Calculated properties

r2SCAN+rVV10 run on SnS-structured SnS in the monolayer limit, +2% strain in the AC direction, ZZ lattice constant fixed, relaxed from a polar geometry (remark: not checked against measurements) finished: 2D stress along the armchair axis (positive if tensile) = 0.28 N/m, 2D stress along the zigzag axis (positive if tensile) = 0.32 N/m
r2SCAN+rVV10 run on monolayer SnSe in the SnS structure, +2% strain in the AC direction, ZZ lattice constant fixed, relaxed from a polar geometry (remark: not checked against measurements) finished: 2D stress along the armchair axis (positive if tensile) = 0.33 N/m, 2D stress along the zigzag axis (positive if tensile) = 0.36 N/m
r2SCAN run on monolayer SnTe in the SnS structure, εxx = εyy = -4%, geometry optimized from a polar structure (remark: not checked against measurements) finished: 2D stress along the armchair axis (positive if tensile) = -2.10 N/m, 2D stress along the zigzag axis (positive if tensile) = -2.99 N/m
PBEsol run on an SnS-type monolayer of GeS, at +4% strain along the armchair axis with the other axis held, relaxed from a polar start (remark: not checked against measurements) finished: 2D stress along the armchair axis (positive if tensile) = 0.80 N/m, 2D stress along the zigzag axis (positive if tensile) = 0.98 N/m